Formula, System, Theory, Remark, Result
"AlN(10-10), with one NH2 on each top Al and one H on each top N", "reaction N-H* + Hf(NMe2)4 → N-Hf(NMe2)3* + HNMe2 (first ligand exchange), 0.93 nm² cell", rev-vdW-DF2//r2SCAN+rVV10, r2SCAN+rVV10 missed its lab check on barriers; a higher saddle may lie on the way; crowded by its periodic images, "activation barrier (from the adsorbed state) 0.79 eV; transition-state energy (relative to the separated reactants) -0.03 eV; reverse barrier (from the adsorbed products) 0.81 eV; overall barrier (largest rise from any state to a later one, desorption included) 0.79 eV"
"mixed OH- and H-terminated Si(100)-(2×1), one of each on every dimer, OH all on one side of the dimer row", "reaction O-H* + O-AlCl2* → (O)2AlCl* + HCl (later ligand exchange; following O-H* + AlCl3 → O-AlCl2* + HCl; the grafted Al is bonded to one O and one OH of the surface), 1.18 nm² surface cell", rev-vdW-DF2//r2SCAN+rVV10, r2SCAN+rVV10 missed its lab check on barriers, "activation barrier 0.97 eV; reverse barrier (from the adsorbed products) 0.10 eV; overall barrier (largest rise from any state to a later one, desorption included) 1.41 eV"
hydroxylated α-Al₂O₃(0001) with 15.3 bridging OH/nm², "reaction O-H* + Si2H6 → O-SiH3* + SiH4 (first ligand exchange), 1.37 nm² surface cell", r2SCAN+rVV10, this method missed its lab check on barriers; a lower path may exist, "activation barrier (from the adsorbed state) 1.51 eV; transition-state energy (relative to the separated reactants) 1.12 eV; reverse barrier (from the adsorbed products) 0.82 eV; overall barrier (largest rise from any state to a later one, desorption included) 1.51 eV"
clean TiN(100), "reaction EtSH → SH* + C2H5* (EtSH = ethanethiol), 1.16 nm² supercell", rev-vdW-DF2//r2SCAN+rVV10, r2SCAN+rVV10 missed its lab check on barriers; a lower path may exist, activation barrier (from the adsorbed state) 1.03 eV; transition-state energy (relative to the separated reactants) 0.28 eV
a-InGaZnO₄ with 6.9 OH/nm², "reaction O-Ti(NMe2)3* + H2O → O-Ti(NMe2)2(OH)* + HNMe2 (co-reactant's ligand exchange; following O-H* + Ti(NMe2)4 → O-Ti(NMe2)3* + HNMe2; the grafted Ti is bonded to two O of the surface), 1.16 nm² surface cell", r2SCAN+rVV10, this method missed its lab check on barriers; a higher saddle may lie on the way; one patch of a glass that a learned potential made, "activation barrier (from the adsorbed state) 0.71 eV; transition-state energy (relative to the separated reactants) -0.30 eV; reverse barrier (from an intermediate) 0.60 eV; overall barrier (largest rise from any state to a later one, desorption included) 1.06 eV"
"fluorinated rutile GeO2(110), with 5.6 terminal F and 5.6 bridging F per nm²", "etch step *GeF2 + HCl(g) → *GeF2-Cl + H (on 1 O) (HCl splitting its H-Cl bond), at a site with one Ge that starts bonded to O at 1.84, O at 1.84, O at 1.86, O at 1.86, F at 1.92 and F at 1.92 Å, 1.07 nm² cell", RPBE//r2SCAN+rVV10, not checked against measurements; sensitive to the slab's thickness, activation barrier (from the adsorbed state) 2.92 eV; transition-state energy (relative to the separated reactants) 2.94 eV
β-Si3N4(0001) with 6.0 NH2 and 6.0 NH per nm², "etch step (*N)2(*NH)TiF + H2O(g) → (*N)2TiF(OH)···*NH2 (H2O adding across the Ti-N back bond (to *NH); Ti in place of the reacting Si atom), 1.50 nm² cell", r2SCAN+rVV10, this method missed its lab check on barriers, activation barrier (from the adsorbed state) 0.63 eV; transition-state energy (relative to the separated reactants) 0.08 eV; reverse barrier 0.58 eV
"fluorinated wurtzite ZnO(0001), with 5.6 bridging F per nm²", "etch step *ZnF + HF(g) → *ZnF-F + H (on 1 O) (HF splitting its H-F bond), 1.08 nm² cell, site where one oxygen atom initially has bonds of 1.93, 1.93, 1.93 and 1.98 Å to zinc", HSE06-D3(BJ)//r2SCAN+rVV10, not checked against measurements; a barrierless path may exist; the polar slab has an unscreened field, activation barrier (from the adsorbed state) 1.34 eV; transition-state energy (relative to the separated reactants) 0.39 eV; reverse barrier 0.51 eV
hydrogenated amorphous silicon (a-Si:H) containing 10% hydrogen (H₁₂Si₁₀₈ supercell), "reaction Si-Si + H2O → Si-OH + H-Si of one molecule with one Si-Si bond, at one 2.43 Å bond picked for a low transition state and for a low product, with the attacked Si bonded to 4 Si, and the leaving Si to 4 Si at angles of 62°, 91° and 119° to the bond", r2SCAN+rVV10, "barely checked against measurements; a learned potential made the glass; probably about 0.2 eV too low, to judge by coupled cluster on molecules; the highest of 2 saddles", activation barrier (from the molecule's lowest state beside the bond) 0.54 eV
amorphous SiO₂ with a surface F density of 4.1 nm⁻², "reaction MoCl5 → MoCl4* + Cl* (opening one of the surface's Si-O bonds), 1.45 nm² supercell", HSE06-D3(BJ)//r2SCAN+rVV10, r2SCAN+rVV10 missed its lab check on barriers; one patch of a glass that a learned potential made; the slab has a lower form, activation barrier (from the adsorbed state) 1.40 eV; transition-state energy (relative to the separated reactants) 0.51 eV
Si₀.₅Ge₀.₅(100)-(2×1) slab with one H adsorbed on each atom of the surface dimers, "reaction Si-H* + Si2H6 → Si-SiH2(SiH3)* + H2, 1.22 nm² supercell", optB88-vdW//r2SCAN+rVV10, r2SCAN+rVV10 missed its lab check on barriers; one random arrangement of the alloy; other bonds change too, activation barrier (from the adsorbed state) 2.04 eV; transition-state energy (relative to the separated reactants) 1.58 eV
Ge(001)-(2×1) with all other surface sites capped by H, "reaction Ge2H6(g) → Ge2H5* + H* (dissociative adsorption) at the two atoms of one dimer (bare Ge and bare Ge), 2.56 nm² surface cell", HSE06-D3(BJ)//r2SCAN+rVV10, r2SCAN+rVV10 missed its lab check on barriers, activation barrier (from the adsorbed state) 0.63 eV; transition-state energy (relative to the separated reactants) -0.11 eV; reverse barrier 2.09 eV; overall barrier (largest rise from any state to a later one) 0.63 eV
otherwise H-capped (0001) surface of the 4H polytype of SiC, "reaction CH3* + H* → CH2* + H2(g) (elimination from an adsorbed fragment; the group's H leaves with the other site's H, and its C atom bonds to that site) at two neighbouring top atoms (Si-CH3 and Si-H), 0.98 nm² supercell", HSE06-D3(BJ)//r2SCAN+rVV10, not checked against measurements, activation barrier 3.87 eV; reverse barrier (from the adsorbed products) 1.17 eV
bare amorphous HfO2, "etch step CH2F2(g) → CH2F (on 1 Hf and 1 O) + F (on 1 Hf) (CH2F2 breaking its C-F bond), 1.19 nm² cell", HSE06-D3(BJ)//r2SCAN+rVV10, not checked against measurements; one patch of a glass that a learned potential made, activation barrier (from the adsorbed state) 0.82 eV; transition-state energy (relative to the separated reactants) -0.03 eV; reverse barrier 2.93 eV
"NH₂- and H-covered GaN(101̄0), each outermost Ga bearing one NH₂ and each outermost N one H", "reaction N-GaMe2* + H → N-GaMe* + CH4 (ligand's removal by a hydrogen atom; following N-H* + GaMe3 → N-GaMe2* + CH4; the grafted Ga is bonded to one N and one NH2 of the surface), 0.99 nm² surface cell", RPBE//r2SCAN+rVV10, not checked against measurements; a higher saddle may lie on the way; a lower path may exist; the saddle covers only part of the step; the saddle may be that of another motion, "activation barrier (from the adsorbed state) 1.01 eV; transition-state energy (relative to the separated reactants) 0.75 eV; reverse barrier (from the adsorbed products) 2.63 eV; overall barrier (largest rise from any state to a later one, desorption included) 1.01 eV"
(011̄2) surface of α-AlF₃ at its hexacoordinate site, "ligand transfer F* + HCl → Cl* + HF, which hands Cl to a top Al atom (originally bonded to 6 F), 1.92 nm² surface cell", rev-vdW-DF2//r2SCAN+rVV10, r2SCAN+rVV10 missed its lab check on barriers; a higher saddle may lie on the way; a lower path may exist; the barrier may be largely the molecule's release from another site; the saddle may be that of another motion, "activation barrier (from the adsorbed state) 1.26 eV; transition-state energy (relative to the separated reactants) 0.32 eV; reverse barrier (from the adsorbed products) 1.26 eV; overall barrier (largest rise from any state to a later one, desorption included) 1.29 eV"